Calculated properties

C12H40As2Mn3N8S8 (P-1) | r2SCAN+rVV10 | bulk modulus: 14 GPa
ZnCu2NiY (Imm2) | r²SCAN | bulk modulus: 110 GPa